DFT results

Calculations on NiRh4Zn2Sn (space group P4/mmm) with r2SCAN meta-GGA yield an absorption of a small sphere in water (400 to 700 nm) of 15 μm²/μm³ and an absorption of a small sphere in water (700 to 1350 nm) of 4.3 μm²/μm³.
Calculations on SrCoC (space group P2_1/c, monoclinic) with r2SCAN meta-GGA yield a resistivity times mean free path along worst axis of 249 ×10⁻¹⁶ Ω m².
With r2SCAN meta-GGA, we obtain for antifluorite diberyllium boride a shear modulus of 121 GPa, a Young's modulus of 286 GPa, a Poisson ratio of 0.18, a density of 2.01 g/cm³, a hydrostatic bulk modulus of 148 GPa and a universal anisotropy index of 0.21. When Be2B (Fm-3m) is measured, the shear modulus is 123 GPa (ceramic, ultrasonic velocity), the density is 1.89 g/cm³ (cubic) and the bulk modulus is 126 GPa (ceramic, ultrasonic velocity).
With r2SCAN meta-GGA, we obtain for Sc2Co2Sn (space group Immm, orthorhombic) a mean Bader basin volume (Sc) of 11.6 Å³, a mean Bader basin volume (Co) of 19.0 Å³ and a mean Bader basin volume (Sn) of 25.2 Å³.
With r2SCAN meta-GGA, we obtain for ZnGa4Bi (space group C2/m, monoclinic) a states at the Fermi level of 0.20 per eV per atom.
Calculations on Ba2LaGaS5 (space group Cmc2_1, orthorhombic) with r2SCAN+rVV10 yield a shear modulus of 22.2 GPa, a Young's modulus of 57.1 GPa, a Poisson ratio of 0.29, a density of 4.36 g/cm³, a hydrostatic bulk modulus of 43.6 GPa and a universal anisotropy index of 0.80.
With r2SCAN meta-GGA, we obtain for gamma-CuMoO4 (space group P-1) a magnetic moment of 0.00 μB per atom.
Calculations on SrMg3SiN4 (space group I4_1/a, tetragonal) with r2SCAN meta-GGA yield a bulk modulus of 129 GPa.
Calculations on SrRh3Al2 (space group P6/mmm, hexagonal) with r2SCAN meta-GGA yield a unscreened plasma energy of free electrons of 5.23 eV, a least unscreened plasma energy over polarisations of 3.41 eV, a lowest plasmon of 13.01 eV, a plasmonic quality −ε1/ε2 at 633 nm of 0.82, a sunlight absorbed by an opaque piece of 35 % and a daylight through a 10 nm film of 37 %.
Calculations on MnPd14Bi (space group P4/mmm, tetragonal) with r2SCAN meta-GGA yield a mean Bader basin volume (Mn) of 11.1 Å³, a mean Bader basin volume (Pd) of 15.6 Å³ and a mean Bader basin volume (Bi) of 17.2 Å³.
Calculations on MnTiTe4 (space group P2/m, monoclinic) with r2SCAN+rVV10 yield a sizes of spin moments (with spin-orbit coupling, Mn) of 3.66 μB, a sizes of spin moments (with spin-orbit coupling, Ti) of 0.21 μB and a net spin moment (with spin-orbit coupling) of 3.34 μB per formula unit.
Calculations on MnAu3 (space group Pmmn) with r2SCAN meta-GGA yield a log moment slope with log volume of 0.21 and a hydrostatic bulk modulus of 136 GPa.
With r2SCAN meta-GGA, we obtain for Y2Ni2Al (space group Immm) a reflectance (450 nm) of 54 %, a reflectance (550 nm) of 55 %, a reflectance (633 nm) of 55 % and a reflectance (650 nm) of 56 %.
With r2SCAN+rVV10, we obtain for NiCrSe2 (space group P2_1/c, monoclinic) an electrons per atom (filled shells, Ni 3d) of 8.8, a band centre from the Fermi level (filled shells, Ni 3d) of -2.12 eV, an electrons per atom (filled shells, Cr 3d) of 4.9, a band centre from the Fermi level (filled shells, Cr 3d) of -2.22 eV, an electrons per atom (filled shells, Se 4p) of 4.5 and a band centre from the Fermi level (filled shells, Se 4p) of -3.76 eV.
Calculations on La6GaSn (space group P4/mmm, tetragonal) with r2SCAN meta-GGA yield an electrons per atom (filled shells, Ga 4p) of 2.2, a band centre from the Fermi level (filled shells, Ga 4p) of -1.13 eV, an electrons per atom (filled shells, Sn 5s) of 1.3, a band centre from the Fermi level (filled shells, Sn 5s) of -7.11 eV, an electrons per atom (filled shells, Sn 5p) of 2.8 and a band centre from the Fermi level (filled shells, Sn 5p) of -1.88 eV.
With r2SCAN+rVV10, we obtain for La4SiSeS2 (space group P2/m, monoclinic) an elastic constant (C44) of 61.3 GPa, an elastic constant (C55) of 61.1 GPa, an elastic constant (C66) of 44.7 GPa, an elastic constant (C15) of -25.4 GPa, an elastic constant (C25) of 23.6 GPa and an elastic constant (C35) of 0.2 GPa.
Calculations on Ta2Ni3Si (space group R-3m, rhombohedral) with r2SCAN meta-GGA yield a resistivity times mean free path along worst axis of 16.9 ×10⁻¹⁶ Ω m² and a spin polarisation of current of 17 %.
Calculations on Th2CuAuAl6 (space group P4mm, tetragonal) with r2SCAN meta-GGA yield a plasma frequency of 2.76 eV, a rms Fermi velocity of 3.66 ×10⁵ m/s, a resistivity times mean free path of 26.1 ×10⁻¹⁶ Ω m², a lowest plasma frequency of 2.58 eV, a highest plasma frequency of 2.84 eV and a resistivity times mean free path along best axis of 25.1 ×10⁻¹⁶ Ω m².
Calculations on FrCuHfSe3 (space group P2_1/m, monoclinic) with r2SCAN+rVV10 yield a volume of 27.7 Å³ per atom.
With r2SCAN meta-GGA, we obtain for Rb2Zr6O13 (space group C2/m, monoclinic) a volume of 15.9 Å³ per atom.
Calculations on Sr3Ti2VO8 (space group P-3m1, trigonal) with HSE06 hybrid DFT yield a calculated band gap of 2.32 eV.
With HSE06 hybrid DFT, we obtain for VSe4 (space group C2/c) a calculated band gap of 1.49 eV.
Calculations on Na5Nd4Si4O16F (space group I-4, tetragonal) with r2SCAN meta-GGA (remark: 4f levels left out) yield a calculated band gap of 5.35 eV.
With r2SCAN meta-GGA, we obtain for Zr3Rh4P4 (space group Immm, orthorhombic) an interband ε2 (0.5 eV) of 50, an interband ε2 (0.75 eV) of 37, an interband ε2 (1 eV) of 28, an interband ε2 (1.25 eV) of 22, an interband ε2 (1.5 eV) of 22 and an interband ε2 (2 eV) of 23.